Computed values

- single Ru adatom on fcc Co(100): RPBE (remark: the same calculation in r2SCAN+rVV10 missed its lab check on metal adatoms) adsorption energy relative to the free atom (negative = bound) -4.660 eV
- a single Ag adatom on Si(111), with one H on each top Si atom: HSE06+D3(BJ)//r2SCAN+rVV10 (remark: the same calculation in r2SCAN+rVV10 missed its lab check on metal adatoms; the program warned about an electronic state) adsorption energy relative to the free atom (negative = bound) -0.520 eV
- isolated Co adatom on a pseudomorphic Rh monolayer on Ru(0001): DFT (PBEsol) (remark: the same calculation in r2SCAN+rVV10 missed its lab check on metal adatoms; the added element's arrangement is assumed) adsorption energy relative to the free atom (negative = bound) -4.326 eV
- isolated Cu adatom on Ir(111) under 3% biaxial compressive strain: r2SCAN+rVV10 (remark: this method missed its lab check on metal adatoms) adsorption energy relative to the free atom (negative = bound) -3.574 eV
- a single W adatom on Mo(100): r2SCAN+rVV10 (remark: this method missed its lab check on metal adatoms; the slab's magnetism may be an artefact) adsorption energy relative to the free atom (negative = bound) -7.366 eV
- single Ru adatom on Co-substituted Cu(100) (Co in 1/4 of the top layer): DFT (PBEsol) (remark: the same calculation in r2SCAN+rVV10 missed its lab check on metal adatoms; the added element's arrangement is assumed) adsorption energy relative to the free atom (negative = bound) -5.367 eV
- one adsorbed Rh atom on an Ti(0001) substrate: r2SCAN+rVV10 (remark: this method missed its lab check on metal adatoms) adsorption energy relative to the free atom (negative = bound) -6.310 eV
- single Cu adatom on Pb-substituted W(110) (Pb in 1/4 of the top layer): DFT (PBEsol) (remark: the same calculation in r2SCAN+rVV10 missed its lab check on metal adatoms; the added element's arrangement is assumed) adsorption energy relative to the free atom (negative = bound) -3.577 eV
- a single Nb adatom on monolayer MoS2: HSE06+D3(BJ)//r2SCAN+rVV10 (remark: the same calculation in r2SCAN+rVV10 missed its lab check on metal adatoms) adsorption energy relative to the free atom (negative = bound) -2.857 eV
- a single Rh adatom on Rh(111) with Al in a quarter of its top layer: RPBE (remark: the same calculation in r2SCAN+rVV10 missed its lab check on metal adatoms; the added element's arrangement is assumed) adsorption energy relative to the free atom (negative = bound) -3.958 eV
- a single Ti adatom on Al(111): DFT (PBEsol) (remark: the same calculation in r2SCAN+rVV10 missed its lab check on metal adatoms) adsorption energy relative to the free atom (negative = bound) -3.709 eV
- isolated N adatom on the bare GaN(10-10) surface: HSE06+D3(BJ)//r2SCAN+rVV10 (remark: not checked against measurements; the adatom is metastable, as it's lower once it enters or rearranges the surface) adsorption energy relative to the free atom (negative = bound) -2.197 eV
- one adsorbed Ir atom on an Ta(100) substrate: RPBE (remark: the same calculation in r2SCAN+rVV10 missed its lab check on metal adatoms) adsorption energy relative to the free atom (negative = bound) -8.188 eV
- single Ag adatom on Ag(111) with 1.5% in-plane biaxial compression: r2SCAN+rVV10 (remark: this method missed its lab check on metal adatoms) adsorption energy relative to the free atom (negative = bound) -2.326 eV
- one adsorbed Ru atom on an Pd(100) substrate: RPBE (remark: the same calculation in r2SCAN+rVV10 missed its lab check on metal adatoms; the slab's magnetism may be an artefact) adsorption energy relative to the free atom (negative = bound) -4.157 eV
- a single O adatom on bare α-Al2O3(0001): DFT (PBEsol) (remark: not checked against measurements) adsorption energy relative to the free atom (negative = bound) -2.547 eV
- isolated Ir adatom on the bare RuAl(110) surface: rev-vdW-DF2 (remark: the same calculation in r2SCAN+rVV10 missed its lab check on metal adatoms) adsorption energy relative to the free atom (negative = bound) -6.353 eV
- a single W adatom on bare ZrN(100): RPBE (remark: the same calculation in r2SCAN+rVV10 missed its lab check on metal adatoms; the program warned about an electronic state) adsorption energy relative to the free atom (negative = bound) -3.482 eV
- a single Al adatom on bare NiAl(110): r2SCAN+rVV10 (remark: this method missed its lab check on metal adatoms) adsorption energy relative to the free atom (negative = bound) -3.464 eV
- single Si adatom on bare CoSi2(111), ending in a Si-Co-Si trilayer: rev-vdW-DF2 (remark: not checked against measurements) adsorption energy relative to the free atom (negative = bound) -4.806 eV
- a single Cu adatom on monolayer 1T-SnS2: DFT (PBEsol) (remark: the same calculation in r2SCAN+rVV10 missed its lab check on metal adatoms) adsorption energy relative to the free atom (negative = bound) -3.353 eV
- isolated Cu adatom on a pseudomorphic Ag monolayer on Pt(111): DFT (PBEsol) (remark: the same calculation in r2SCAN+rVV10 missed its lab check on metal adatoms; the added element's arrangement is assumed) adsorption energy relative to the free atom (negative = bound) -2.901 eV
- single Ta adatom on bare θ-TaN(0001), ending in Ta: rev-vdW-DF2 (remark: the same calculation in r2SCAN+rVV10 missed its lab check on metal adatoms) adsorption energy relative to the free atom (negative = bound) -6.812 eV
- one adsorbed Ru atom on an Au(100) substrate: DFT (PBEsol) (remark: the same calculation in r2SCAN+rVV10 missed its lab check on metal adatoms; the adatom is metastable, as it's lower once it enters or rearranges the surface) adsorption energy relative to the free atom (negative = bound) -4.602 eV
- one adsorbed Cu atom on an Ni(100) substrate: RPBE (remark: the same calculation in r2SCAN+rVV10 missed its lab check on metal adatoms) adsorption energy relative to the free atom (negative = bound) -2.788 eV